According to RPBE, cubic Ru [Fm-3m] (uniaxial tension along [100] superimposed on a constant hydrostatic pressure of 8 GPa, other stress components relaxed, stress and strain relative to the hydrostatic state) (remark: past the first instability in r2SCAN) has a true tensile stress at 25% strain of 49.2 GPa, a true tensile stress at 27.5% strain of 49.1 GPa, a true tensile stress at 30% strain of 48.9 GPa and a true tensile stress at 32.5% strain of 47.5 GPa.

At the GGA-PBEsol level, Ga2O3 [R-3c] (corundum-type structure, in tension along [0001], other stresses relaxed) (remark: past the first instability in r2SCAN) shows a true tensile stress at 21.9% strain of 46.0 GPa and a true tensile stress at 22.5% strain of 44.4 GPa.

At the RPBE level, hexagonal HfB2 [P6/mmm] (AlB2-type phase, stretched in the [0001] direction under uniaxial stress conditions) shows a true tensile stress at 30% strain of 53.1 GPa, a true tensile stress at 32.5% strain of 53.1 GPa, a true tensile stress at 35% strain of 52.7 GPa and a true tensile stress at 37.5% strain of 51.9 GPa.

At the RPBE level, an ordered alloy with zirconium at a site fraction x = 1/16 on the tungsten sublattice of W [Im-3m] (neutral W15Zr supercell, space group Pm-3m, uniaxial tension along [100], transverse stresses relaxed) shows a true tensile stress at 1% strain of 3.75 GPa, a true tensile stress at 2.5% strain of 8.86 GPa, a true tensile stress at 5% strain of 15.8 GPa, a true tensile stress at 7.5% strain of 20.7 GPa, a true tensile stress at 10% strain of 24.0 GPa and a true tensile stress at 12.5% strain of 26.0 GPa.

According to GGA-PBEsol, cubic GaSb [F-43m] (stretched along [110], otherwise unconstrained) has a true tensile stress at 1% strain of 0.79 GPa, a true tensile stress at 2.5% strain of 1.91 GPa, a true tensile stress at 5% strain of 3.52 GPa, a true tensile stress at 7.5% strain of 4.92 GPa, a true tensile stress at 10% strain of 6.08 GPa and a true tensile stress at 12.5% strain of 7.02 GPa.